{"formula": "GaAl5P2Sb4", "sg": "Cm, No. 8", "case": "+3% uniaxial strain along [010]", "xc": "PBEsol", "longest Al–neighbour distance in the first coordination sphere [Å]": 2.681, "average strain perpendicular to the loading direction [%]": -0.779}
{"formula": "Pb5CdTe6", "sg": "C2/m", "xc": "PW91", "cell volume per atom [Å^3/atom]": 34.2}
{"formula": "NaH6TeO6F", "sg": "R3, No. 146", "case": "-2.4% uniaxial strain along [0001], other dimensions held", "xc": "PBEsol", "remark": "doubtful", "hole effective mass m_h* harmonically averaged over directions [m₀]": 5.047}
{"formula": "Sb2SSeI2", "sg": "Pmn2_1, No. 31", "case": "-2.4% uniaxial strain along [010]", "xc": "PBE+D4", "calculated VBM–CBM gap [eV]": 1.35}
{"formula": "PbTi2SnO6", "sg": "P4/mmm, No. 123", "case": "at 4.5 GPa", "xc": "PBE", "cell volume per atom [Å^3/atom]": 12.1}
{"formula": "Cu4In3Sn", "sg": "Pmm2, No. 25", "case": "+2% uniaxial strain along [100]", "xc": "PBEsol", "calculated VBM–CBM gap [eV]": 0.00}
{"formula": "HfTi3O8", "sg": "P2, No. 3", "xc": "r2SCAN0", "calculated VBM–CBM gap [eV]": 5.29}
{"formula": "SiSn", "sg": "Fmmm, No. 69", "case": "-2.4% biaxial strain in the (010) plane", "xc": "PBEsol", "cell volume per atom [Å^3/atom]": 27.5}
{"formula": "C", "sg": "Fd-3m", "case": "+5.4% shear strain between [110] and [001]", "xc": "PBE+D4", "average high-frequency dielectric constant": 5.881, "mean long-wavelength refractive index": 2.425, "lab value": "unstrained C (diamond, Fd-3m): electronic permittivity = 5.7 (square of refractive index), refractive index = 2.4 (293 K)"}
{"formula": "GeSi5", "sg": "Imm2, No. 44", "xc": "HSE06@PBE", "calculated VBM–CBM gap [eV]": 1.11}
{"formula": "ZnSnO2", "sg": "P4mm, No. 99", "xc": "RPBE", "remark": "doubtful: it includes the strain energy of another functional's geometry", "formation enthalpy [eV atom⁻¹]": -1.12}
{"formula": "TiSi", "sg": "Cmmm", "case": "+1.5% uniaxial strain along [001]", "xc": "LDA", "near-Fermi-level density of states (DOS, window half-width ≈ 0.2 eV) [states/eV per atom]": 0.547, "E_strain [meV atom⁻¹]": 1.618, "uniaxial stress (tension positive) [GPa]": 2.739}